Simulation summary

MACE-MPA-0 (machine-learned potential) gives CaTiO2Te (P4/mmm) a volume per atom of 18 Å3/atom.